{"compound": "α-quartz SiO2", "space_group": "P3221", "system": "Na–C complex (Na_i–C_Si), charge 0, spin 1/2, about C1 symmetry, nucleus: Na with 6 O at 2.10 to 2.77 Å, part of the defect, 2.91 Å from the atom with the most spin", "method": "PBEsol on HSE06 geometries", "C_Q(²³Na) [MHz]": -6.20, "spin-up minus spin-down electron count in the atom's Voronoi cell [electrons]": 0.007}
{"compound": "wurtzite ZnO", "space_group": "P63mc", "system": "Na on Zn's site next to Na on Zn's site, charge -1, spin 1/2, about Cs symmetry, nucleus: Na with 4 O at 2.15 to 2.25 Å, part of the defect, 2.25 Å from the atom with the most spin", "method": "DD-PBE0 on HSE06 geometries", "C_Q(²³Na) [MHz]": 4.28, "spin-up minus spin-down electron count in the atom's Voronoi cell [electrons]": 0.004}